DFT results

Crystal & System & Theory & Remark & Equilibrium trap charge state with E$_F$ at E$_v$ of a-InGaZnO$_4$ [e] & q at E$_F$ = E$_{CBM}$ of amorphous InGaZnO$_4$ [e] \\
\hline
oxygen vacancy near the a-HfO$_2$/a-InGaZnO$_4$ interface & 6.3 Å into the amorphous InGaZnO4 from interface 1 & TASK & one site in one model; shallow levels aren't counted; a nearby site is lower; a lower state of another sort isn't counted; includes a wider rearrangement of the stack; a lower structure may be missing & 2 & 0.00 \\
C on O's site with added F near the interface of amorphous SiO2 on amorphous InGaZnO4 (model 2) & 4.0 Å into the amorphous InGaZnO4 from interface 1 & HISS & one site in one model; shallow levels aren't counted; includes a wider rearrangement of the stack & 3 & 1 \\
Fe on Ga's site near the interface of amorphous Al2O3 on amorphous InGaZnO4 & 2.3 Å into the amorphous InGaZnO4 from interface 1 & r2SCAN & one site in one model; shallow levels aren't counted & 2 & 0.00 \\